Q: What does r2SCAN+rVV10 with HSE06 band edges give for cubic Lu2O3(100)/hexagonal AlN(11-20)?
A: The valence offset (film less substrate) is -0.37 eV and the conduction offset (film less substrate) is -0.30 eV.

Q: What does r2SCAN+rVV10 with HSE06 band edges give for InSe(0001) [P63/mmc]/cubic InP(111)B?
A: The valence offset (film less substrate) is -0.91 eV and the conduction offset (film less substrate) is -1.17 eV.

Q: What does r2SCAN+rVV10 with HSE06 band edges give for monoclinic LuNbO4(010)/cubic Rb2SnCl6(100)?
A: The valence offset (film less substrate) is -0.70 eV and the conduction offset (film less substrate) is 0.73 eV.

Task: estimate the r2SCAN+rVV10 with HSE06 band edges result for P21/c LaTaO4(100) on P63/m Si3N4(10-10).
Answer: valence offset (film less substrate) -2.93 eV and conduction offset (film less substrate) -3.72 eV

Q: What does r2SCAN+rVV10 with HSE06 band edges give for Pmn21 Cu2MgSiS4(010) on Cmcm InBr(010)?
A: The valence offset (film less substrate) is -1.24 eV and the conduction offset (film less substrate) is 0.56 eV.

Task: estimate the r2SCAN+rVV10 with HSE06 band edges result for rhombohedral B6As(10-11)/monoclinic Zn2V2O7(110).
Answer: valence offset (film less substrate) 1.57 eV and conduction offset (film less substrate) 1.51 eV

Task: estimate the r2SCAN+rVV10 with HSE06 band edges result for monoclinic As2Te3(201)/tetragonal Ca2ZnN2(001).
Answer: valence offset (film less substrate) -0.36 eV and conduction offset (film less substrate) -1.29 eV

Q: What does r2SCAN+rVV10 with dielectric-dependent hybrid r2SCAN band edges give for I-42d ZnSnSb2(100) on F-43m CdTe(100), fit 2 (remark: not checked against measurements)?
A: The valence offset (film less substrate) is 1.18 eV and the conduction offset (film less substrate) is -0.11 eV.

Task: estimate the r2SCAN+rVV10 result for I-42d CuAlTe2(103) on I-42d CuInSe2(103), fit 2 (remark: not checked against measurements).
Answer: valence offset (film less substrate) 0.25 eV and conduction offset (film less substrate) 1.80 eV

Task: estimate the r2SCAN+rVV10 with HSE06 band edges result for cubic ZnS(110)/monoclinic Bi2Se3O10(100).
Answer: valence offset (film less substrate) 2.02 eV

Q: What does r2SCAN+rVV10 give for F-43m GaAs(100) on I-42d ZnSiAs2(100), fit 3 (remark: not checked against measurements)?
A: The valence offset (film less substrate) is 0.06 eV and the conduction offset (film less substrate) is -0.35 eV.

Task: estimate the r2SCAN+rVV10 with HSE06 band edges result for P-4m2 InGaP2(001) [zincblende (100)] on Fm-3m MgS(100).
Answer: valence offset (film less substrate) 1.73 eV and conduction offset (film less substrate) -0.32 eV

Task: estimate the r2SCAN+rVV10 with HSE06 band edges result for P63mc GaN(11-20) on R-3m CdCN2(01-12).
Answer: valence offset (film less substrate) -0.25 eV and conduction offset (film less substrate) -0.65 eV

Task: estimate the r2SCAN+rVV10 result for tetragonal CdSnAs2(100)/cubic CdSe(100), fit 3 (remark: not checked against measurements).
Answer: valence offset (film less substrate) 0.50 eV and conduction offset (film less substrate) -0.41 eV

Q: What does r2SCAN+rVV10 with HSE06 band edges give for I-42m Cu2CdSnTe4(101) on Cmcm CaSO4(100)?
A: The valence offset (film less substrate) is 3.96 eV and the conduction offset (film less substrate) is -3.75 eV.

Task: estimate the r2SCAN+rVV10 with HSE06 band edges result for orthorhombic Bi2SiO5(100)/orthorhombic MoO3(100).
Answer: valence offset (film less substrate) 2.00 eV